DFT-r2SCAN run on gallium arsenide [F-43m], cadmium on the gallium sublattice at the Ga-core 90° Shockley partial dislocation, Burgers vector 1/6⟨112⟩, line along ⟨110⟩, glide plane (111), core structure: glide set, with the double-period reconstruction, one defect per 16.0 Å of line finished: dNN(Cd), bulk, q = -1 = 2.58 Å, Lowdin charge of Cd, bulk defect in charge state -1 = 1.29 e